Calculated properties

Q: What does r2SCAN+rVV10 give for the band of the bend of CH bonded to two C and Ru (mixed with the C-C stretch of CH bonded to two C and Ru; the 3rd highest in wavenumber of 4 such; 2 modes per cell) at the reacting site before the step O-H* + O-Ru(C5H5)* → (O)2Ru* + CpH (earlier: RuCp2 binds at O-H and loses Cp as CpH) on amorphous SiO2 with 4.1 OH per nm² (1.5 nm² cell) (remark: one small patch, and a learned potential made the glass)?
A: The share of the named motion in the band is 52 %.

Task: estimate the DFT-r2SCAN result for an In atom (bonded to 6 O; 3.94 Å from the defect) at an O vacancy with one H 2.7 Å away (charge -1; as H on metal; the missing O was bonded to 4 In; the metals nearest to the vacant site are In at 1.9 Å, In at 2.3 Å, In at 2.6 Å, In at 2.7 Å and In at 2.8 Å) in amorphous In-Ga-Zn oxide (In:Ga:Zn = 3:1:1) (remark: such values missed their lab check, which had only other elements; a learned potential made the glass; it may ionize in a larger cell; metals trap two of the electrons, and in HSE06 such forms are almost never as stable as charge +1).
Answer: quadrupole coupling C_Q of ¹¹⁵In -188 MHz and field-gradient asymmetry η 0.51

Task: estimate the rev-vdW-DF2 result for the reaction Al(CH3)2Cl* → Al(CH3)Cl* + CH3* on Al-terminated RuAl(100) precovered with 2.5 acac per nm² (1.61 nm² cell, acac: acetylacetonate) (remark: this method missed its lab check on clean surfaces' barriers; the saddle has no imaginary mode on a rigid slab).
Answer: activation barrier from the adsorbed reactant 1.04 eV

Q: What does DFT (LDA) give for tetragonal (P42/nmc) HfO2 with Mg on 3.12% of the cation sites and Mo on 3.12% of the cation sites (stress-free, one quasi-random Hf30MgMoO64 cell) (remark: the same calculation in r2SCAN+rVV10 missed its lab check)?
A: The energy relative to the polar Pca21 phase is 47.8 meV per formula unit.

Task: estimate the r2SCAN+rVV10//rev-vdW-DF2 result for the reaction Ru(CH2CHCHCH2)(PhEt)* → Ru(PhEt)* + CH2CHCHCH2* on Ru(0001) precovered with 7.5 NH per nm² (1.59 nm² cell, PhEt: ethylbenzene) (remark: the same calculation in rev-vdW-DF2 missed its lab check on clean surfaces' barriers; the layer has a lower arrangement that the search missed; the barrier may be far too high, as the path may not begin at the reactant's lowest pose; a lower path may have been missed; only an estimate, as no saddle converged).
Answer: energy of the transition state relative to the gas-phase reactant -0.04 eV

Q: What does PBE0-D3(BJ)//ωB97X-D3(BJ) give for the gas-phase dissociative ionization e⁻ + Cu(acac)(PMe3) → Cu(acac)⁺ + PMe3 + 2 e⁻ (acac: acetylacetonato) (remark: not checked against measurements; the double hybrid and the other functionals disagree)?
A: The thermochemical threshold energy at 0 K is 9.35 eV.

Task: estimate the transition-state theory on HSE06-D3(BJ)//r2SCAN+rVV10 result for the reaction NH3(g) + H* → NH2* + H2(g) (exchange with a surface group; the molecule's H atom bonds to the surface group's H atom, and the rest of the molecule stays on the surface) at a surface In atom on InN (10-10) surface, otherwise clean (1.61 nm² cell) (remark: not checked against measurements; a lower path may exist).
Answer: log10 of the rate of crossing the barrier in s⁻¹ (from the gas at 1 Torr, per free site, 550 °C) 1.3, log10 of the rate of crossing the barrier in s⁻¹ (from the gas at 1 Torr, per free site, 700 °C) 1.6, log10 of the rate constant of crossing the barrier in s⁻¹ (from the adsorbed state, 400 °C) 0.8, log10 of the rate constant of crossing the barrier in s⁻¹ (from the adsorbed state, 550 °C) 3.2 and log10 of the rate constant of crossing the barrier in s⁻¹ (from the adsorbed state, 700 °C) 4.8

Q: What does RPBE give for CoAl intermetallic [No. 221] (in shear on (110) along [001], other stresses relaxed)?
A: The true shear stress (at 21% shear strain) is 19.4 GPa, the true shear stress (at 24.5% shear strain) is 20.1 GPa, the true shear stress (at 28% shear strain) is 20.2 GPa and the true shear stress (at 31.5% shear strain) is 19.7 GPa.

Q: What does DFT (LDA) give for polar orthorhombic (Pca21) HfO2 with Mg on 3.12% of the cation sites and W on 3.12% of the cation sites (stress-free, one quasi-random Hf30MgWO64 cell, lowest unconstrained path found for polarization reversal in 32 formula units) (remark: not checked against measurements)?
A: The switching barrier is 55.9 meV per formula unit.

Q: What does optB88-vdW//rev-vdW-DF2 give for the reaction HCl* → Cl* + H* on Si-terminated IrSi(011) (axes b < a < c) precovered with 5.1 OH per nm² (1.57 nm² cell) (remark: the same calculation in rev-vdW-DF2 missed its lab check on clean surfaces' barriers)?
A: The activation barrier from the adsorbed reactant is 0.15 eV, the reverse activation barrier from the separately adsorbed products is 0.78 eV and the energy of the transition state less that on the clean surface, both relative to the gas is -0.08 eV.

Q: What does LAK on r2SCAN geometries give for a Ga atom (bonded to 4 O; 3.87 Å from the defect) at interstitial H (charge -1; as H on metal; nearest metals Ga at 1.6 Å, Ga at 2.0 Å, Ga at 2.9 Å, Ga at 3.0 Å and In at 3.1 Å) in amorphous In-Ga oxide (In:Ga = 1:2) (remark: such values missed their lab check; a learned potential made the glass; usually not the lowest form at this charge)?
A: The quadrupole coupling C_Q of ⁷¹Ga is -4.4 MHz.

Task: estimate the rev-vdW-DF2 result for the elementary step N2O(ads) → NO(ads) + N(ads) on Mo(110) at a toluene precoverage of 1.1 nm⁻² (1.75 nm² cell) (remark: this method missed its lab check on clean surfaces' barriers; the clean surface's cell may differ in width; the clean surface's value is doubtful; the top lies below the separated reactants or products).
Answer: energy of the transition state less that on the clean surface, both relative to the gas -0.04 eV

Q: What does optB88-vdW on rev-vdW-DF2 geometries give for an ordered monolayer of the thiol C10H5F17S (R-SH → RS* + ½ H2, R = 1H,1H,2H,2H-perfluorodecyl) on bare Nb(110) (remark: this kind of calculation missed its lab check)?
A: The packing density with the lowest energy per molecule (out of 2.61, 3.26 and 3.72) is 3.26 molecules/nm².

Q: What does PBEsol ΔSCF on r2SCAN+rVV10 geometries give for an N atom (in C8H20N2OTa; bonded to C and Ta, and to Hf of the surface) of the adsorbed product of the step O-Ta(NtBu)(NEt2)2* + H2O → O-Ta(NtBu)(NEt2)(OH)* + HNEt2 (earlier: Ta(NtBu)(NEt2)3 binds at O-H and loses NEt2 as HNEt2) on hydroxylated monoclinic HfO2(-111) surface (2.3 terminal OH/nm², 2.3 bridging OH/nm²) (coverage 0.76 per nm²) (remark: its lab check passed, but had no case like this; the product may have lower forms)?
A: The core-level N 1s binding energy (from the vacuum level of the adsorbate-free surface, calibrated to one measured line) is 401.69 eV.

Q: What does r2SCAN+rVV10 give for a shorted capacitor of polar (Pca21) Hf0.5Zr0.5O2 (001) between Ti-ended TiN(111) electrodes (8 cation planes thick, ordered alloy, rock-salt TiN strained to fit the film, single domain, polarization counted from cubic fluorite, with Sn in place of all the outermost cations at its top interface, polarized toward the top interface, planes counted from the interface that the polarization points away from) (remark: not checked against measurements; an interface reacted)?
A: The mean cation Bader charge in cation plane 1 is 2.23 e, the mean cation Bader charge in cation plane 2 is 2.66 e, the mean cation Bader charge in cation plane 3 is 2.67 e, the mean cation Bader charge in cation plane 4 is 2.67 e, the mean cation Bader charge in cation plane 5 is 2.67 e and the mean cation Bader charge in cation plane 6 is 2.67 e.

Q: What does ωB97M-V/C-PCM//B3LYP-D4 give for Ge-Si bond breaking by HF(aq) plus H3O⁺(aq) in SiGe modeled as a GeH2(OH)-SiH3 cluster (3 further explicit waters, etchant at 1 mol/L, its parts already together, direct path with no adduct) (remark: this method missed its lab check; ωB97M-V's barriers for Ge and SiGe are far above those from measured etch rates)?
A: The Gibbs energy barrier at 25 °C (largest rise from the reactants or any minimum reached first) is 190.7 kJ/mol and the log10 of the Eyring rate per bond in s⁻¹ (25 °C, 1 mol/L of preassociated etchant) is -20.6.

Q: What does ωB97M-V//ωB97X-D3(BJ) give for the reactant complex of the gas-phase protolysis Co(acac)2 + (CH3)3CNH2 → Co((CH3)3CNH)(acac) + Hacac (quartet; Hacac: acetylacetone (enol), acac: acetylacetonate) (remark: not checked against measurements)?
A: The enthalpy at 298 K relative to the separated reactants is -60.2 kJ/mol.

Task: estimate the RPBE on r2SCAN geometries result for Y diffusing by the vacancy mechanism in ruthenium silicide RuSi [No. 221] (on Si's site, paired with a vacancy of Si) (remark: not checked against measurements; activation energies built on it missed their lab check).
Answer: migration barrier (in all three dimensions) 2.36 eV and top of the highest hop in which the guest moves (above the lowest guest-vacancy pair) 2.36 eV

Q: What does r2SCAN+rVV10 give for the reaction Ga(C2H5)3(g) → Ga(C2H5)2* + C2H5* (dissociative adsorption; Ga(C2H5)2 goes to the P atom and C2H5 to the In atom) at two top atoms that face each other across a trough (bare In and bare P) on clean InP(110) (1.47 nm² cell)?
A: The Ga-P distance at the transition state (a bond that the reaction forms) is 2.45 Å, the C-In distance at the transition state (a bond that the reaction forms) is 2.40 Å, the Ga-C distance at the transition state (a bond that the reaction breaks) is 2.22 Å and the lower bound on the transition state's imaginary frequency is 239 cm-1.

Q: What does ωB97M-V/SMD//B3LYP-D4 give for the third transition structure of acid hydrolysis by H3O⁺ of the Ge-O bond of Ge(OH)-OGeOH (GeO cluster model) in water (3 further explicit waters, etchant at 1 mol/L, associative path; at this point: Ge-O forms)?
A: The Ge-O Wiberg bond order (bond to the leaving group) is 0.51, the intrinsic atomic orbital charge on the central Ge is 0.93 e, the intrinsic atomic orbital charge on the leaving O is -0.74 e and the Ge-O Wiberg bond order (forming bond) is 0.06.

Task: estimate the B3LYP-D4/C-PCM result for the intermediate in the aqueous cleavage of the B-O bond of B(OH)2-OSi(OH)3 (a cluster model of borosilicate glass) by HF2⁻ (no further explicit waters, etchant at 1 mol/L, associative path; at this point: adduct).
Answer: B-O distance (bond to the leaving group) 1.449 Å, B-F distance (new bond) 1.434 Å and angle between the new bond and the bond to the leaving group 110 degrees

Q: What does harmonic transition-state theory on r2SCAN+rVV10//rev-vdW-DF2 give for the step Rh(C8H12)* → Rh* + C8H12* on Rh(100) (cod: 1,5-cyclooctadiene) (remark: the same calculation in rev-vdW-DF2 missed its lab check on barriers; the path may rise further; only an estimate, as no saddle converged)?
A: The log10 of the forward rate constant in s⁻¹ (200 °C) is -1.8, the log10 of the forward rate constant in s⁻¹ (300 °C) is 0.7, the log10 of the forward rate constant in s⁻¹ (400 °C) is 2.5 and the log10 of the backward rate constant in s⁻¹ (300 °C, per site at unit coverages) is 2.6.

Task: estimate the HISS result for a Si dangling bond (backed by two Si and one Ge, a centre of the Pb family) with added SH near the interface of SiO2 on Si0.75Ge0.25(001) strained to Si (0.9 Å into the Si0.75Ge0.25 from interface 1) (remark: one site in one model; the site was built around H, so may be tight; a lower structure may be missing; its depth differs with its charge; not checked against measurements).
Answer: binding energy (positive if bound) relative to a free SH radical (charge 0 before and after) 2.93 eV, binding energy (positive if bound) relative to a free SH radical (Fermi level at the VBM of Si0.75Ge0.25) 2.93 eV, binding energy (positive if bound) relative to a free SH radical (Fermi level at mid-gap of Si0.75Ge0.25) 2.93 eV and binding energy (positive if bound) relative to a free SH radical (Fermi level at the CBM of Si0.75Ge0.25) 2.65 eV

Task: estimate the HSE06 on r2SCAN+rVV10 geometries result for wurtzite CaO with 4 Zn on Ca sites in a 16-formula-unit supercell (one quasi-random cell, stress-free) (remark: not checked against measurements; the wurtzite cell's phonons weren't tested).
Answer: energy relative to the rock-salt phase 63.4 meV per formula unit